Calculated properties

| Formula | Space group | Functional | Strongest infrared line [cm-1] | Strongest infrared line's intensity [km/mol] | Total infrared intensity [km/mol] | Highest polar longitudinal frequency [cm-1] |
|---|---|---|---|---|---|---|
| Ca6NiN5 | P63/mcm | r²SCAN and HSE06 | 636 | 2648 | 10259 | 695 |
| TaPrNaKO5 | P4/nmm | r2SCAN | 344 | 2123 | 5452 | 853 |
| MoNbSnO6 | P4_2nm | r²SCAN+U and HSE06 | 383 | 3624 | 11456 | 768 |
| BaY4Si5O17 | P21/m | r2SCAN | 893 | 3142 | 21881 | 1137 |
| Pr3Si2S8I | C2/c | r2SCAN | 550 | 795 | 5834 | 578 |
| Ta9NbO25 | I-4 | r2SCAN | 524 | 10848 | 69073 | 1012 |
| tin diselenide | R-3m | r²SCAN+rVV10 and r²SCAN | 148 | 710 | 748 | 260 |
| Fe4SrBaO8 | P-31m | PBEsol+U | 596 | 3520 | 8235 | 817 |